Calculated properties

Q: What does r²SCAN give for cleavage along the (111) plane of AuCu3 (Pm-3m, cubic) (AuCu₃-type structure, d = 2.16 Å at the cleavage plane, both halves Cu+Au-terminated)?
A: The energy per unit area to pull the two half-crystals rigidly apart by 0.15 Å is 0.102 J m-2, the energy per unit area to pull the two half-crystals rigidly apart by 0.3 Å is 0.332 J m-2, the energy per unit area to pull the two half-crystals rigidly apart by 0.45 Å is 0.610 J m-2, the energy per unit area to pull the two half-crystals rigidly apart by 0.49 Å is 0.686 J m-2, the energy per unit area to pull the two half-crystals rigidly apart by 0.6 Å is 0.892 J m-2 and the energy per unit area to pull the two half-crystals rigidly apart by 0.8 Å is 1.238 J m-2.

Task: estimate the GGA-PBEsol result for Ti_2 cluster on monolayer WS2 (lowest-energy isomer identified, without surface reaction) (remark: the same calculation in r2SCAN+rVV10 missed its lab check; the intact adatom is only metastable; rests on an intact structure that is metastable against reacting with the surface).
Answer: average adatom–adatom binding energy per atom of the cluster, isolated-adatom reference (positive = attractive) 0.82 eV and dissociation energy for loss of one atom as an isolated adatom 1.64 eV

Task: estimate the PBEsol ΔSCF on r2SCAN+rVV10 geometries result for a surface Ge atom (bonded to 3 Ge, and to O of the adsorbate; 0.4 Å below the adsorbate-free surface's top heavy atom) beside the adsorbed product of the step H2O → OH* + H* (H2O dissociates at a bond to H) on bare Ge(100) p(2×2) surface with tilted dimers (surface coverage 0.78 nm⁻²) (remark: a 3p hole stands in for the 3d one; the product may have lower forms).
Answer: Ge 3d5/2 core-level binding energy (CLBE, from the surface's pre-adsorption vacuum level, aligned to one measured peak) 34.36 eV and Ge 3d5/2 binding energy shift relative to the substrate peak 0.54 eV

Task: estimate the DD-PBE0 on HSE06 geometries result for the Sb_Ge-V_Ge associate in rutile GeO2 (charge -2, spin 1/2, about C1 symmetry, nucleus: O with 3 Ge at 1.86 to 1.92 Å, 2.56 Å from the atom with the most spin).
Answer: a_iso(¹⁷O) -4.33 MHz, anisotropic part b of the ¹⁷O hyperfine interaction (A∥ = a_iso + 2b) -4.10 MHz, quadrupolar coupling constant χ of oxygen-17 7.60 MHz and net unpaired spin inside the atomic Voronoi polyhedron 0.019 electrons

Task: estimate the r²SCAN result for an O atom (bonded to 2 Ga and 1 Zn; 3.81 Å from the defect) at two interstitial H from a split H2 (charge 0; as one H on metal and a hydroxyl; the metals nearest to either H are Ga at 1.6 Å, Ga at 2.4 Å, Ga at 2.5 Å, Zn at 2.8 Å and Ga at 3.0 Å) in Ga-Zn-O in the amorphous phase (Ga:Zn at. ratio 5:1) (remark: such values missed their lab check; a learned potential made the glass).
Answer: ¹⁷O C_Q 5.07 MHz and electric field gradient asymmetry parameter 0.46

Task: estimate the r²SCAN result for an O atom (bonded to 1 In and 2 Ga; 2.86 Å from the defect) at an O vacancy holding one H (charge +1; as H on metal; the missing O was bonded to 3 In and 1 Ga; nearest metals Ga at 1.9 Å, In at 2.3 Å, In at 2.6 Å, In at 2.7 Å and Ga at 3.6 Å) in amorphous In-Ga oxide (In:Ga = 1:1) (remark: such values missed their lab check; a learned potential made the glass).
Answer: ¹⁷O C_Q 5.12 MHz and electric field gradient asymmetry parameter 0.78

Q: What does RPBE-D3//r2SCAN+rVV10 give for InMe3 adsorbed on bare Si(111), with adatoms and rest atoms (2×2) (coverage 0.65 per nm², reacted: split into InCH3 (on Si) and 2 × CH3 (on Si), 2 In-C bonds opened) (remark: the same calculation in r2SCAN+rVV10 missed its lab check; other products may be lower)?
A: The energy change on reactive adsorption of the gas-phase molecule (negative if exothermic) is -3.89 eV.

Q: What does rev-vdW-DF2 give for the band of the bend of OH bonded to Si (the highest in wavenumber of 3 such; one mode per cell) at the reacting site after the step O-H* + O-MoOCl3* → (O)2MoOCl2* + HCl (earlier: MoOCl4 binds at O-H and loses Cl as HCl) on amorphous SiO2 surface with 4.1 OH groups per nm² (supercell cross-section 1.5 nm²) (remark: such values missed their lab check in r2SCAN+rVV10; one small patch, and a learned potential made the glass; the product may have lower forms)?
A: The harmonic wavenumber is 1088 cm-1.